{"formula": "Si2CSn", "sg": "Ama2", "xc": "r2SCAN", "volume per atom [Å3/atom]": 17.2}
{"formula": "CuAg₃Cd₂Ge₂S₂Te₆", "sg": "P1, #1", "case": "under 8 GPa pressure", "xc": "HSE06", "calculated density [g/cm3]": 6.941, "nearest-neighbor distance averaged over all atoms [Å]": 2.434, "distance from cadmium to the furthest atom in its first coordination sphere [Å]": 2.896, "volume change [%]": -17.92}
{"formula": "RuIn₂", "sg": "Fddd, #70", "xc": "LDA", "density of states N(E) averaged over approximately EF ± 0.2 eV [states/eV per atom]": 0.126}
{"formula": "Au2MoO4", "sg": "Fd-3m", "xc": "HSE06", "volume per atom [Å3/atom]": 15.2}